* amorphous InGaZnO4 (cooled at 270 K/ps), Ga atom (bonded to 4 O at 1.80 to 1.88 Å), defect-free, quenched sample 5: r2SCAN (remark: such values missed their lab check; a learned potential made the glass) ⁷¹Ga NMR quadrupolar coupling parameter C_Q 13.9 MHz, ηQ 0.68